DFT (PBEsol) gives the band of the O-H stretch of weakly hydrogen-bonded OH bonded to Si (one mode per cell) at the reacting site before the step O-MoCl4* + H2S → O-MoCl3(SH)* + HCl (earlier: MoCl5 binds at O-H and loses Cl as HCl) on OH-terminated α-cristobalite SiO<sub>2</sub>(101) with 4.9 single Si-OH groups per nm² (1.6 nm² cell) a mean bond distance of the stretching bonds of 0.985 Å.